Simulation summary

PtAg, thin film exposing the (110) face, ~8 Å slab cut parallel to {100} of the cubic parent structure, with Cd occupying the outermost Ag sites by HSE06 hybrid DFT (remark: doubtful) → density of states N(E) averaged over approximately EF ± 0.2 eV 0.388 states/eV per atom
Pd4Ag (#71), (001)-oriented surface, t_film = 6.9 Å by DFT (PBEsol) → density of states N(E) averaged over approximately EF ± 0.2 eV 1.868 states/eV per atom
RuCo2GeSi2 (#99), (110)-oriented surface, t_film = 6.1 Å by HSE06 hybrid DFT → density of states N(E) averaged over approximately EF ± 0.2 eV 0.273 states/eV per atom, spin polarization P close to the Fermi level -24.76 %, largest local magnetic moment (spin contribution) 1.390 μB
Sc3CuAl2, thin film exposing the (101) face, ~12 Å slab cut parallel to {310} of the cubic parent structure, with Ga occupying the outermost Al sites by DFT (PBEsol) → density of states N(E) averaged over approximately EF ± 0.2 eV 0.688 states/eV per atom
CeNi2Ge2 (#139) by DFT (PBEsol) (remark: doubtful) → density of states N(E) averaged over approximately EF ± 0.2 eV 1.500 states/eV per atom
Ca2AlSi (#38), (010)-oriented surface, t_film = 15.5 Å by r²SCAN+D3(BJ)-ATM → density of states N(E) averaged over approximately EF ± 0.2 eV 0.399 states/eV per atom
Ca2Ag (#140), (101)-oriented surface, t_film = 12.2 Å by r²SCAN+SOC (remark: doubtful) → density of states N(E) averaged over approximately EF ± 0.2 eV 0.763 states/eV per atom
MoRh (P4/mmm), (110) surface, 5.8 Å film by MS0 → density of states N(E) averaged over approximately EF ± 0.2 eV 1.102 states/eV per atom
Ca2Mg3Ir (#194), (10-10)-oriented surface, t_film = 15.3 Å by vdW-DF-cx → density of states N(E) averaged over approximately EF ± 0.2 eV 0.610 states/eV per atom
Fe2CoAl (#216) by DFT (PBEsol) → density of states N(E) averaged over approximately EF ± 0.2 eV 0.780 states/eV per atom, mean carrier speed at the Fermi energy 2.288 10⁵ m/s, spin polarization P close to the Fermi level -26.36 %, Hill-averaged shear modulus GH 101.5 GPa, VRH-averaged elastic modulus E 260.4 GPa, elastic stiffness constant C11 269.5 GPa
V5Cu (Cmmm), (010) surface, 18.0 Å film by r²SCAN+rVV10 → density of states N(E) averaged over approximately EF ± 0.2 eV 1.343 states/eV per atom
Sc3RhIn3Sn2 (#189), (10-10)-oriented surface, t_film = 19.0 Å by HISS → density of states N(E) averaged over approximately EF ± 0.2 eV 0.261 states/eV per atom